Calculated properties

## low-density a-InGaZnO₄ (ρ = 4.75 g/cm³), Ga atom (neighbours O at 1.84, 1.87 and 1.87 Å; H at 1.62 Å; nearest metal Zn at 3.16 Å; 1.62 Å from the defect) at an O vacancy holding two H (charge 0; as two H on metals; the missing O was bonded to 2 In, 1 Ga and 1 Zn; nearest metals In at 2.0 Å, Ga at 2.3 Å, In at 2.5 Å, Zn at 2.5 Å and Zn at 3.4 Å)
r²SCAN results
remark: not checked against measurements; a learned potential made the glass; with the core hole its sign may differ
initial-state Ga 1s core-level shift (CLS) from the mean Ga binding energy in the defect-free film: 0.29 eV
Ga 1s BE shift (initial state only, same atom, defective minus pristine): 0.08 eV